Calculated properties

* the reaction HI* → H* + I* on Ru(0001) precovered with 1.3 cod per nm², 1.59 nm² cell, cod: 1,5-cyclooctadiene: rev-vdW-DF2 (remark: not checked against measurements) reaction energy with each species adsorbed separately -2.38 eV
* a-Ga-Zn-O (cation ratio Ga:Zn = 5:1), Ga atom (bonded to 4 O at 1.81 to 1.86 Å) (the lower in coupling of 2 such), melt-quench model no. 5, without defects: LAK on r²SCAN geometries (remark: such values missed their lab check; a learned potential made the glass) NQCC C_Q for Ga-71 -10.8 MHz
* α-cristobalite SiO2(101) with 4.9 single silanols per nm², reaction O-H* + MnCp2 → O-Mn(C5H5)* + CpH (first ligand exchange), 1.63 nm² cell: transition-state theory on RPBE//r²SCAN+rVV10 (remark: r2SCAN+rVV10 missed its lab check on barriers; a spin crossing wasn't calculated) base-10 logarithm of the rate constant (s⁻¹) at 100 °C, with the adsorbed state as the initial state -0.8, base-10 logarithm of the rate constant (s⁻¹) at 200 °C, with the adsorbed state as the initial state 2.3, base-10 logarithm of the rate constant (s⁻¹) at 300 °C, with the adsorbed state as the initial state 4.3, base-10 logarithm of the rate constant (s⁻¹) at 400 °C, with the adsorbed state as the initial state 5.7
* bare Ni(111), ordered monolayer of the phosphonic acid C7H9O3P (R-PO(OH)2 → RPO3H* + ½ H2, R = benzyl), 3.21 molecules per nm², 1 per cell: rev-vdW-DF2 (remark: not checked against measurements; uncertain by about 0.2 μB) change in the ferromagnetic slab's spin magnetic moment on monolayer formation 0.2 μB per molecule
* non-crystalline Ga$_2$O$_3$, O atom (neighbours Ga at 1.87 Å (which has 4 O), Ga at 1.91 Å (3 O), Ga at 1.95 Å (5 O); 3.55 Å from the defect) at an O vacancy (charge 0; the missing O was bonded to 4 Ga; nearest metals Ga at 2.0 Å, Ga at 2.1 Å, Ga at 2.3 Å, Ga at 2.3 Å and Ga at 3.1 Å): r²SCAN (remark: such values missed their lab check; a learned potential made the glass) ¹⁷O quadrupole coupling C_Q (eQV_zz/h) 5.48 MHz, EFG tensor asymmetry 0.54
* monoclinic hafnium oxide (#14), $\mathrm{Sn_{Hf}}$-$\mathrm{C_{O}}$ complex, O site, CN = 3 (Hf), d$_{avg}$ = 2.08 Å, M = 2 μB (q = 0), 1 μB (q = -1), metastable at q = -1: DD-r²SCAN (remark: one charge is never the lowest (negative U); the spin is unsure) ΔQ (0/-1) 2.55 amu^½ Å, largest single-atom relaxation between charge states 0 and -1 0.14 angstrom
* bare Au(111), band of the symmetric Si-C stretch of CH3 bonded to Si (one mode per cell) at the reacting site after the step SiMe3(NMe2) → SiMe3* + NMe2*, 1.2 nm² cell: rev-vdW-DF2 (remark: not checked against measurements; the real surface's full reconstruction is left out; the product may have lower forms) out-of-plane IR intensity per cell 12 km/mol
* [Pb(C$_2$H$_4$NO$_2$)$_2$] dissolved in water, distorted seesaw, singlet, ligand bound by 2 amine N and 2 carboxyl O; ligand, in any protonation state: glycinate: ωB97M-V/SMD//B3LYP-D4 with no outer waters highest occupied orbital eigenvalue ε$_H$ -9.596 eV, E$_{LUMO}$ (possibly a diffuse state) 0.779 eV, solvation free energy (continuum model) -221.5 kJ mol⁻¹, electric dipole moment 5.09 D
* C-type scandium oxide, $\mathrm{Au_{i}}$: G0W0 from r²SCAN + r²SCAN relaxation energies (remark: a lower state may be missing; spin-orbit coupling matters here, and is left out; less sure for a partly filled d or f shell; an unsure finite-size correction; the host's gap may be too narrow; not converged with the cell's size; not checked against measurements) (4+/3+) level relative to the valence band maximum 0.60 eV, (3+/2+) level relative to the valence band maximum 0.90 eV
* amorphous In-Zn oxide (In:Zn = 1:2), O atom (bonded to 2 In and 2 Zn; 3.56 Å from the defect) at an O vacancy holding two H (charge 0; as two H on metals; the missing O was bonded to 1 In and 3 Zn; nearest metals Zn at 1.9 Å, Zn at 2.0 Å, In at 2.1 Å, Zn at 2.7 Å and Zn at 2.9 Å): r²SCAN (remark: not checked against measurements; a learned potential made the glass; with the core hole its sign may differ) initial-state contribution to the O 1s binding energy shift from the average over O atoms in the defect-free film 0.07 eV, initial-state chemical shift of the O 1s XPS binding energy from the same atom's defect-free value -0.06 eV
* the aqueous equilibrium [Pt(SO4)(H2O)3] ⇌ [Pt(SO4)(OH)(H2O)2]⁻ + H⁺, ligand, in any protonation state: sulfate: ωB97M-V/SMD//B3LYP-D4 with 12 explicit outer waters (remark: this method missed its lab check; the method's mean absolute error on like measurements is 1.6 log units) pKa (25 °C) 5.2, standard Gibbs free energy change for the reaction at 25 °C 29.8 kJ mol⁻¹
* free-standing (011) slab of polar orthorhombic (Pca21) ZrO$_2$ with 8 cation layers, c as the polar axis, uptake of 3 HCl per surface in a 38 Å² cell: r²SCAN on r²SCAN+rVV10 geometries (remark: not checked against measurements; it may have no barrier to the lower form; sensitive to the arrangement of H; only metastable) vacuum level (VL) offset of the +P face with respect to the −P face -0.36 eV
* interstitial hydrogen close to the interface of SiO$_2$ with the (11-20) face of 4H-SiC, 2.2 Å from interface 1 in a-SiO$_2$, bonded to 1 O for q = +1 and to 1 O for q = -1: HISS (remark: one site in one model; shallow levels aren't counted; includes a wider rearrangement of the stack; the defect moves or rebonds away from this site; the H stays a proton, with its electrons on the stack's own atoms; its depth differs with its charge) q(E$_F$ = E$_{VBM}$), 4H-SiC 1 e, stable charge q for a Fermi energy at the 4H-SiC conduction-band edge -1 e
* biaxially strained (−1.5%) clean Si(001)-(2×1), neutral N atom on Si's site, cell cross-section 2.29 nm² parallel to the surface: RPBE//r²SCAN+rVV10 (remark: r2SCAN+rVV10 missed its lab check; includes a rearrangement of the surface; the dopant has lost some of that site's bonds) E$_{seg}$, 9th → 2nd layer (negative if favorable) -0.93 eV
* MoOF$_4$ adsorbed on Mo(110) with an Zn precoverage of 14.3 nm⁻², 1.12 nm² of surface per periodic cell: optB88-vdW//rev-vdW-DF2 (remark: the same calculation in rev-vdW-DF2 missed its lab check on clean surfaces) adsorbate binding energy (negative = attractive) -1.40 eV
* clean (110) facet of GaP, etch step *PH2 + *PH → *P + PH3(g) (PH3 forming from PH2 and a neighbouring PH; once the site has reacted with 3 HBr), computational cell spanning 1.25 nm² in the surface plane: HSE06-D3(BJ)//r²SCAN+rVV10 (remark: not checked against measurements; other bonds change too; the initial surface may have a lower form) reaction energy (to the separated products, at the best site found) 0.99 eV